We ran GAM on the (100) Ni3Rh surface (space group Pmmn) (8.2 Å thick layer) and found that its work function is 4.8 eV.
We ran r2SCAN on the (100) Al2PdTi3 surface (space group Cmmm) (9.5 Å thick layer) and found that its work function is 4.0 eV.
We ran vdW-DF-cx on a (100)-oriented film of Al3Ti2Zn (~8 Å thick, indexed on the ordered crystal's axes, outermost Al replaced by Sn) and found that its work function is 4.5 eV.
We ran rVV10 on a nanosheet of STa2 (space group P4/nmm) (2-layer) and found that its work function is 4.0 eV.